r2SCAN+rVV10 run on OH/fluorinated w-ZnO(10-10) (11.9 F nm⁻²), coverage 0.75 per nm², intact (remark: not checked against measurements; the gap nearly closes, so it's sensitive to the cell and method; the surface is metastable, as it has a lower form; a bond of the surface opens) finished: adsorption energy (negative if bound) = -1.64 eV
DFT-r2SCAN run on TiN(001)/monoclinic HfO2(010)/TiN(001) capacitor with excess oxygen (3.7 atoms/nm²), added O atom (bonded to 6 Ti at 2.17 to 2.22 Å; 4.2 Å into the electrode from the electrode's outer plane) at O on N's site (4.2 Å into the electrode from the electrode's outer plane) in a stack (remark: one small model of the interface) finished: Bader charge of O (ground state) = -1.47 e
r2SCAN+rVV10 run on rutile TiO2 supercell (12 formula units) containing 1 oxygen vacancy and 2 La substituting for Ti, lowest arrangement found, stress-free, space group P1 (remark: not checked against measurements; the rutile cell is probably only metastable; the rutile cell is partly reconstructed; the rutile cell can't hold a distortion that may lower it) finished: effective coordination number of La = 6.7, largest displacement of La from its ideal site = 0.87 Å, largest displacement of O from its ideal site = 1.04 Å
HSE06 (relaxed in HSE06) run on an interstitial O2 molecule in amorphous In-Ga oxide (In:Ga = 3:1), at a site beside a void where it rests at charge 0 as a triplet O2 molecule, with O bonded to In at 2.57 Å, and O bonded to In at 2.47 Å (remark: a learned potential made the glass; not checked against measurements, and a related check on crystals missed; one site in one model) finished: transition level below conduction band (0/-2) = 0.66 eV, transition level below conduction band (0/-1) = 0.76 eV, transition level below conduction band (-1/-2) = 0.55 eV